First-principles data

At the DFT-r2SCAN level, vanadium replacing silicon at the Shockley partial of 90° character in elemental silicon (space group Fd-3m) (Burgers vector 1/6⟨112⟩, line along ⟨110⟩, glide plane (111), core structure: glide set, with the single-period reconstruction, one defect per 15.4 Å of line) (remark: not checked against measurements) shows a transition level above the bulk valence band (0/-1, at the core) of 0.44 eV and a transition level above the bulk valence band (0/-1, in the bulk) of 0.10 eV.
According to DFT-r2SCAN, W_Si at a 90° Si-core Shockley partial on the (0001) basal plane of carborundum (space group P6₃mc) (4H polytype, Burgers vector 1/3⟨1-100⟩, line along ⟨11-20⟩, glide plane (0001), core structure: glide set, with the double-period reconstruction, one defect per 12.3 Å of line) (remark: not checked against measurements) has a transition level above the bulk valence band (+1/0, at the core) of 1.26 eV, a transition level above the bulk valence band (0/-1, at the core) of 2.36 eV, a transition level above the bulk valence band (+2/+1, in the bulk) of 0.76 eV and a transition level above the bulk valence band (+1/0, in the bulk) of 1.34 eV.
According to DFT-r2SCAN, Cr_Al at an (a+c)-type threading mixed dislocation in aluminium nitride (space group P6₃mc) (1/3⟨11-23⟩ dislocation on (1-100), line parallel to [0001], energetically preferred core among those found, defect–defect distance along the line 10.0 Å) (remark: not checked against measurements) has a transition level above the bulk valence band (+1/0, at the core) of 1.49 eV, a transition level above the bulk valence band (0/-1, at the core) of 2.91 eV, a transition level above the bulk valence band (+2/+1, in the bulk) of 0.00 eV, a transition level above the bulk valence band (+1/0, in the bulk) of 2.23 eV, a transition level above the bulk valence band (0/-1, in the bulk) of 3.27 eV and a transition level above the bulk valence band (-1/-2, in the bulk) of 4.48 eV.